First-principles data

formula & method & band edge's slope at 300 K (valence edge at a fixed lattice) [meV/K] & band edge's zero point shift (valence edge at a fixed lattice) [meV] & band edge's shift at 300 K (valence edge at a fixed lattice) [meV] \\
\hline
ilmenite-type MgGeO3 & r2SCAN meta-GGA & 0.45 & 389 & 451 \\